DFT results

* AgBrCl, sheet: r2SCAN electronic density of states near the Fermi level (within about 0.4 eV) 0.772 states/eV per atom
* WMoAl10 in P312, Cd substituting for Al (site 1 of 5), 1 in 30: PBEsol electronic density of states near the Fermi level (within about 0.4 eV) 0.226 states/eV per atom